Compound	Symmetry	Method	Result
orthorhombic La₃In₇	No. 65	r2SCAN	permittivity at 633 nm (ε1) -15; permittivity at 633 nm (ε2) 23
monoclinic La₆ScIn₅	No. 10	r2SCAN	mean Bader charge (La) 0.99 e; mean Bader charge (Sc) 0.64 e; mean Bader charge (In) -1.31 e
monoclinic Na₂SrMnV₂O₈	No. 14	r2SCAN+U	electrons per atom (filled shells, Mn 3d) 5.1; band centre from the valence band top (filled shells, Mn 3d) -2.57 eV; electrons per atom (filled shells, V 3d) 3.0; band centre from the valence band top (filled shells, V 3d) -4.57 eV; electrons per atom (filled shells, O 2p) 5.0; band centre from the valence band top (filled shells, O 2p) -3.57 eV
SrGaTeO6	P-31c	r2SCAN	field gradient Vzz (Sr) -4.54 ×10²¹ V/m²; field gradient's asymmetry (Sr) 0.00; quadrupole coupling size (Sr) 33.5 MHz; highest NQR line (Sr) 5.59 MHz; field gradient Vzz (Ga) 1.62 ×10²¹ V/m²; field gradient's asymmetry (Ga) 0.00
Na3TeO3F3	R3	r2SCAN shifted to the HSE06 gap	refractive index at long wavelengths 1.56; electronic permittivity 2.43; refractive index at 589 nm 1.58; birefringence at long wavelengths 0.025; birefringence at 589 nm 0.026; Abbe number 41
orthorhombic Rb₂NbPdS₄	No. 70	r2SCAN+rVV10	volume 27 Å³ per atom
monoclinic Zn(N₃)₂ (zinc azide)	No. 14	HSE06	theoretical least direct gap 5.29 eV; theoretical band gap with spin-orbit coupling 4.91 eV
scheelite-type ErCrO₄	-	r2SCAN+U	electron mass (in the ab plane) 1.7 m_e; electron mass (along c) 6.9 m_e